Computed values

crystal; case; theory; remark; result
polar orthorhombic Hf0.5Zr0.5O2 (Pca2₁) with N on 3.12% of anion sites, charge-compensated by vacancies on 1.56% of O sites; single-domain (001) epitaxial film at -2% in-plane biaxial strain, single Hf16Zr16O61N2 SQS, 1 ∥ long axis, 3 ∥ polarization defined relative to the fluorite phase; r²SCAN+rVV10; -; clamped-ion elastic constant C33 459 GPa
CH3OH(ads) → CH3O(ads) + H(ads) on Rh(211) at a CO precoverage of 9.4 nm⁻²; 1.07 nm² of surface per periodic cell; r²SCAN+rVV10//rev-vdW-DF2; "the same calculation in rev-vdW-DF2 missed its lab check on clean surfaces' barriers; the layer rearranges into a higher form than its reference, and a lower one may exist; any barrier to entering the layer is left out; the slab's lower magnetic state isn't used"; energy of the transition state relative to the gas-phase reactant -0.01 eV
N diffusion along the Σ5 (310)[001] symmetric tilt grain boundary in fcc Cu; -; PBEsol; the same calculation in r2SCAN missed its lab check; "migration barrier of the interstitial N (along [001]) 0.61 eV; migration barrier of the interstitial N (along [1-30]) 0.99 eV"
wurtzite ZnO with Na on 16.7% of the cation sites and Y on 16.7% of the cation sites; stress-free, one quasi-random Zn32Na8Y8O48 cell, single domain; HSE06; "the same calculation in r2SCAN+rVV10 missed its lab check; uncertain, as one strain is very soft"; "piezoelectric constant d31 -15.2 pm/V; piezoelectric constant d15 -8.7 pm/V"